DFT results

Compound; Space group; System; Functional; Result
ordered Sr0.75Ca0.25Al2; P3m1; neutral missing Al atom (VAl) (site 1 of 4), 36-atom cell; LDA; density of states within about 0.4 eV of the Fermi level 0.508 states/eV per atom
Zr4Zn2In5; P2/m; neutral Zn interstitial, 33-atom cell; HSE06; density of states within about 0.4 eV of the Fermi level 0.258 states/eV per atom
HfRhSn; P-62c; neutral Sn vacancy, 36-atom cell; HSE06; density of states within about 0.4 eV of the Fermi level 0.337 states/eV per atom
SrLaSi4; I-4m2; neutral Sr interstitial, 30-atom cell; r2SCAN; density of states within about 0.4 eV of the Fermi level 0.348 states/eV per atom
Ti3Sn; Pm-3m; La at the Ti position (LaTi), 1 in 24; r²SCAN+SOC; density of states within about 0.4 eV of the Fermi level 1.297 states/eV per atom
Y6SiAs2Se3; C2/m; -; r²SCAN+SOC; density of states within about 0.4 eV of the Fermi level 0.275 states/eV per atom
Ba4Pd3Cu; Pmm2; Li at the Pd position (LiPd) (site 1 of 3), 1 in 12; PBEsol; density of states within about 0.4 eV of the Fermi level 0.542 states/eV per atom
ordered W0.5Mo0.5; R3; neutral W on the Mo site (WMo) (14-fold site), 32-atom cell; r2SCAN; density of states within about 0.4 eV of the Fermi level 0.478 states/eV per atom
TaNb5W4Mo2; I4mm; -; r2SCAN; "density of states within about 0.4 eV of the Fermi level 0.717 states/eV per atom; energy of mixing from Ta3W2Mo and Nb3W2Mo in the P4/mmm structure -0.516 meV/atom"
Cu7P; Fm-3m; -; PBEsol+D3(BJ); density of states within about 0.4 eV of the Fermi level 0.286 states/eV per atom
Zr3Ti3NiSb2; P31m; neutral Ni on the Sb site (NiSb), 27-atom cell; r²SCAN+rVV10; density of states within about 0.4 eV of the Fermi level 0.995 states/eV per atom
Ba4Ga2O; P2_1/m; neutral missing Ga atom (VGa) (6-fold site), 28-atom cell; HSE06; density of states within about 0.4 eV of the Fermi level 0.598 states/eV per atom